Calculated properties

perturbation theory (r2SCAN) gives Lu2TeS2 (space group Immm) a high-frequency dielectric constant ε$_{∞}$ used in the AMSET calculation of 6.6.

perturbation theory (r2SCAN+U) gives triclinic Ca$_{3}$Cu$_{2}$(AsO$_{4}$)$_{4}$ (space group P1) a high-frequency dielectric constant ε$_{∞}$ used in the AMSET calculation of 3.7.

perturbation theory (r2SCAN) predicts that rhombohedral CdZnSeS (space group R3m) has a high-frequency dielectric constant ε$_{∞}$ used in the AMSET calculation of 6.1.

perturbation theory (r2SCAN) predicts that trigonal LiGeSbTe$_{3}$ (space group P3m1) has a high-frequency dielectric constant ε$_{∞}$ used in the AMSET calculation of 24.3.

perturbation theory (r2SCAN) gives normal spinel magnesium indium sulfide a high-frequency dielectric constant ε$_{∞}$ used in the AMSET calculation of 5.6.

perturbation theory (r2SCAN) gives orthorhombic Ba$_{2}$ZnSb$_{2}$ (space group Ibam) a high-frequency dielectric constant ε$_{∞}$ used in the AMSET calculation of 10.2.

perturbation theory (r2SCAN) gives tetragonal Sr$_{4}$BiAsO (space group I4mm) a high-frequency dielectric constant ε$_{∞}$ used in the AMSET calculation of 7.3.

perturbation theory (r2SCAN) predicts that tetragonal Ga$_{4}$GeSb$_{2}$S (space group I$\bar{4}$2m) has a high-frequency dielectric constant ε$_{∞}$ used in the AMSET calculation of 14.0.